At the PBEsol level, a sheet of Bi5SbSe9 shows an E_form of -0.33 eV/atom.
According to r2SCAN, Ga6N2As3Sb (Cm, no. 8) (remark: doubtful: it includes the strain energy of another functional's geometry) has an E_form of -0.14 eV/atom.
According to PBEsol, 2H-CuAlO2 has an E_form of -2.12 eV/atom.
At the MACE-MPA-0 (machine-learned potential) level, α-Al2O3 shows an E_form of -3.17 eV/atom. Experimentally, it has a formation enthalpy of -1675.7 kJ/mol, or -3.4735 eV/atom (rhombohedral, 298 K).